CaWO4(001)/4H SiC(11-20) interface
functional: r2SCAN+rVV10
work of separation: 2.27 J/m2
shortest interfacial contact distance: 1.68 Å
interface dipole barrier: -0.709 eV

MgO(100)/SrTiO3(100) interface
functional: r2SCAN+rVV10
work of separation: 1.06 J/m2
shortest interfacial contact distance: 2.06 Å
interface dipole barrier: -1.02 eV

Ti2GaC(0001)/Cu(100) interface, coincidence cell 3
functional: r2SCAN+rVV10
work of separation: 4.32 J/m2
shortest interfacial contact distance: 2.54 Å
contact potential difference (CPD): 0.191 eV

hexagonal MoTe2(0001)/Cs2PbCl6(111) interface
functional: r2SCAN+rVV10
work of separation: 0.287 J/m2
shortest interfacial contact distance: 3.82 Å
interface dipole barrier: -0.851 eV

NaScO2(0001)/ZnO(10-10) interface
functional: r2SCAN+rVV10
work of separation: 1.15 J/m2
shortest interfacial contact distance: 2.32 Å
interface dipole barrier: -4.46 eV

P-3m1 TiS2(0001) on F-43m SiC(110)
functional: r2SCAN+rVV10
work of separation: 0.824 J/m2
shortest interfacial contact distance: 1.84 Å
interface dipole barrier: 1.51 eV

Pd(111)/Cr2O3(0001) interface
functional: r2SCAN+rVV10
remark: this method failed a lab check: work of separation
work of separation: 1.81 J/m2

YSi(111)/NbSb2(20-1) interface
functional: r2SCAN+rVV10
work of separation: 1.67 J/m2
shortest interfacial contact distance: 2.53 Å
contact potential difference (CPD): -1.18 eV

Hf2Ge(211)/ScAs(100) interface
functional: r2SCAN+rVV10
work of separation: 1.97 J/m2
shortest interfacial contact distance: 2.52 Å
contact potential difference (CPD): -0.0450 eV

WSi2(001)/Cu(100) interface, coincidence cell 4
functional: r2SCAN+rVV10
work of separation: 3.36 J/m2
shortest interfacial contact distance: 2.23 Å
contact potential difference (CPD): 0.0513 eV

Cr(100)/BaMoO3(100) interface
functional: r2SCAN+rVV10
work of separation: 4.86 J/m2
shortest interfacial contact distance: 1.92 Å
contact potential difference (CPD): 0.576 eV

Fm-3m ZrN(100) on P-3m1 Nd2O3(0001)
functional: r2SCAN+rVV10
remark: this method failed a lab check: work of separation
work of separation: 1.76 J/m2

YP(100)/Al(100) interface
functional: r2SCAN+rVV10
work of separation: 1.29 J/m2
shortest interfacial contact distance: 2.43 Å
contact potential difference (CPD): -0.272 eV

TaN(10-10) [P-62m]/In(101) interface
functional: r2SCAN+rVV10
work of separation: 2.46 J/m2
shortest interfacial contact distance: 2.43 Å

RbDyS2(10-14)/MoSe2(0001) interface
functional: r2SCAN+rVV10
work of separation: 0.335 J/m2
shortest interfacial contact distance: 3.48 Å
interface dipole barrier: -0.385 eV

Ta2AlC(0001)/YB12(111) interface
functional: r2SCAN+rVV10
work of separation: 8.23 J/m2
shortest interfacial contact distance: 2.44 Å
contact potential difference (CPD): -0.747 eV

Bi(0001) on top of WO3(001)
functional: r2SCAN+rVV10
remark: this method failed a lab check: a work of adhesion's change between two substrates
work of separation: 0.470 J/m2
min(W_sep, 2γ_metal): 0.471 J/m2
Young's contact angle: 59.1 °

Ag(111) on Nb2O5(100) (B-type pentoxide structure)
functional: r2SCAN+rVV10
remark: this method failed a lab check: a work of adhesion's change between two substrates
work of separation: 0.660 J/m2
min(W_sep, 2γ_metal): 0.657 J/m2
Young's contact angle: 118 °

Re(10-11)/AlN(10-10) interface, coincidence cell 2
functional: r2SCAN+rVV10
remark: this method failed a lab check: work of separation
work of separation: 3.27 J/m2

Im-3m Fe(100) on Fm-3m InTe(100)
functional: r2SCAN+rVV10
work of separation: 1.67 J/m2
shortest interfacial contact distance: 2.62 Å
contact potential difference (CPD): -0.438 eV

Bi(0001) on top of ZrSiO4(101)
functional: r2SCAN+rVV10
remark: this method failed a lab check: a work of adhesion's change between two substrates
work of separation: 0.460 J/m2
min(W_sep, 2γ_metal): 0.459 J/m2
Young's contact angle: 61.7 °

Mg(10-10)/TiAlN2(001) [rock salt (100)] interface
functional: r2SCAN+rVV10
work of separation: 1.21 J/m2
shortest interfacial contact distance: 2.30 Å
contact potential difference (CPD): 2.03 eV

CdZnTe2(100) [zincblende (110)]/Zr3GeO8(101) interface
functional: r2SCAN+rVV10
work of separation: 0.859 J/m2
shortest interfacial contact distance: 1.95 Å
interface dipole barrier: 1.18 eV

TaMoN(001)/Ir3Ge7(100) interface
functional: r2SCAN+rVV10
work of separation: 1.66 J/m2
shortest interfacial contact distance: 2.78 Å
contact potential difference (CPD): -1.98 eV